Simulation summary

H-covered Si(110) with one adatom bound to each topmost Si, etch step (*Si)(*SiH)2SiH + HBr(g) → (*SiH)2SiHBr + *SiH (HBr breaking the Si-Si back bond), computational cell spanning 1.25 nm² in the surface plane
functional: rev-vdW-DF2//r2SCAN+rVV10
remark: r2SCAN+rVV10 missed its lab check on barriers
activation energy from the adsorbed state: 1.96 eV
transition state energy ETS referenced to the free reactants: 1.79 eV
reverse activation barrier: 2.23 eV
overall Ea (max. rise from any state to a later state): 1.96 eV

bare Cu(111), reaction RuCpEt(CO)2 → C9H9O2Ru* + H* (by C-H scission; RuCpEt(CO)2 = dicarbonyl(cyclopentadienyl)(ethyl)ruthenium), 0.88 nm² cell
functional: rev-vdW-DF2//r2SCAN+rVV10
remark: r2SCAN+rVV10 missed its lab check on barriers; a lower path may exist
activation barrier from the adsorbed state: 1.48 eV
ΔETS (vs. separated reactants): 0.85 eV

clean Si(001)-(2×1) surface with a nearby Ga atom in the nearest equivalent top site without a bond to the reaction site, reaction SiH2Cl2(g) → SiHCl2* + H* (dissociative adsorption) at the two atoms of one dimer (bare Si and bare Si), cell cross-section 2.36 nm² parallel to the surface
functional: HSE06-D3(BJ)//r2SCAN+rVV10
remark: r2SCAN+rVV10 missed its lab check on barriers
activation energy from the adsorbed state: 0.39 eV
relative energy of the transition state (zero = separated reactants): -0.38 eV
barrier for the reverse reaction: 2.16 eV
energetic span of the reaction path (largest rise from any state to a later one): 0.39 eV

(001)-oriented silicon with an otherwise bare 2×1 surface and rebonded SB step edges, reaction CH3* + H* → CH4(g) (recombinative desorption) at the two atoms of the upper terrace's last dimer (Si-CH3 and Ge-H), cell cross-section 4.73 nm² parallel to the surface
functional: RPBE//r2SCAN+rVV10
remark: r2SCAN+rVV10 missed its lab check on barriers; a structure isn't fully relaxed; the steps were kept buckled, though a level form with spins is lower in some methods
activation barrier: 2.30 eV

amorphous Si₃N₄ surface with 4.3 NH₂ nm⁻² and 4.3 NH nm⁻², reaction N-H* + Mo(NtBu)2(NMe2)2 → N-Mo(NtBu)2(NMe2)* + HNMe2 (Mo(NtBu)2(NMe2)2 = bis(tert-butylimido)bis(dimethylamido)molybdenum) at a full inhibitor layer of acetylacetone (enol) (bound by Hacac + NH2* → C5H7O2* + NH3; 3.4 per nm²), cell footprint 1.16 nm²
functional: r2SCAN+rVV10
remark: not checked against measurements; crowded by its periodic images; from a constrained structure, not a true saddle; its edge-sharing tetrahedra may be unusually reactive; one patch of a glass that a learned potential made; the slab has a lower form
activation barrier from the adsorbed state: 7.29 eV

amorphous Ta₂O₅ with 4.7×10¹⁴ OH/cm², reaction C5H7O2* + H2O → Hacac + OH* at a full inhibitor layer of acetylacetone (enol) (bound by Hacac + OH* → C5H7O2* + H2O; 3.1 per nm²), cell footprint 1.27 nm²
functional: ωB97M-V//r2SCAN+rVV10
remark: r2SCAN+rVV10 missed its lab check on layers' densities and losses; one patch of a glass that a learned potential made; the slab has a lower form; the top comes before the co-reactant splits
activation barrier from the adsorbed state: 0.52 eV
ΔETS (vs. separated reactants): 0.00 eV

otherwise clean Ge(001)-2×1 at ε∥ = +1.5%, reaction BH2* → BH* + H* (decomposition of an adsorbed fragment; the group's H moves to a surface Ge atom that is three or more bonds from its site, and its B atom bonds to a surface Ge atom that is bonded to its site) at the two atoms of one dimer (Ge-BH2 and Ge-H), cell cross-section 2.64 nm² parallel to the surface
functional: RPBE//r2SCAN+rVV10
remark: r2SCAN+rVV10 missed its lab check on barriers; the surface rearranged as it relaxed
activation barrier: 1.71 eV
barrier for the reverse reaction: 1.08 eV

clean Si(001)-(2×1) under +1.5% biaxial strain, reaction N (adatom) + Si (top layer) → N (top layer) + Si (adatom) (an adatom's exchange into the top layer), cell cross-section 2.44 nm² parallel to the surface
functional: HSE06-D3(BJ)//r2SCAN+rVV10
remark: not checked against measurements; its electronic state is in doubt
activation barrier: 1.21 eV
backward barrier from an intermediate: 0.90 eV

a-SiO₂ surface, OH coverage 4.1 nm⁻², reaction O-H* + HfCl4 → O-HfCl3* + HCl (first ligand exchange), cell cross-section 1.45 nm² parallel to the surface
functional: ωB97M-V//r2SCAN+rVV10
remark: r2SCAN+rVV10 missed its lab check on barriers; one patch of a glass that a learned potential made; the reference surface relaxed to a lower form
activation energy from the adsorbed state: 0.71 eV
relative energy of the transition state (zero = separated reactants): -0.61 eV
reverse barrier from the adsorbed products: 0.42 eV
max(Ej − Ei) over all states i and later states j of the reaction path, including the desorbed state: 0.71 eV

amorphous MoO3 with 4.1 OH per nm² (a model of molybdenum's native oxide), reaction O-H* + HfCp(OMe)3 → O-Hf(C5H5)(OMe)2* + MeOH (HfCp(OMe)3 = (cyclopentadienyl)trimethoxohafnium), 1.46 nm² cell
functional: r2SCAN+rVV10
remark: this method missed its lab check on barriers; from a constrained structure, not a true saddle; includes a rearrangement of the surface; one patch of a glass that a learned potential made
activation barrier from the adsorbed state: 1.02 eV

amorphous HfO₂ with 6.7×10¹⁴ OH/cm², reaction C5H13O2Si* + H2 → C5H14O2Si + H* at a full inhibitor layer of trimethoxy(propyl)silane (bound by Si(nPr)(OMe)3 + H* → SiC5H13O2* + CH4O; 2.5 per nm²), cell footprint 1.19 nm²
functional: rev-vdW-DF2//r2SCAN+rVV10
remark: r2SCAN+rVV10 missed its lab check on layers' densities and losses; a higher saddle may lie on the way; one patch of a glass that a learned potential made; the reference surface relaxed to a lower form
activation barrier from the adsorbed state: 2.02 eV
ΔETS (vs. separated reactants): 1.97 eV

wurtzite CoO(0001) with 5.7 bridging OH per nm² (a model of cobalt's native oxide), reaction C6H6N* + H2 → aniline + H* at a full inhibitor layer of aniline (bound by aniline + OH* → C6H6N* + H2O; 3.6 per nm²), 1.40 nm² cell
functional: r2SCAN+rVV10
remark: this method missed its lab check on layers' densities and losses; includes a rearrangement of the surface; the reference surface relaxed to a lower form; the surface rearranged as it relaxed
activation barrier from the adsorbed state: 0.48 eV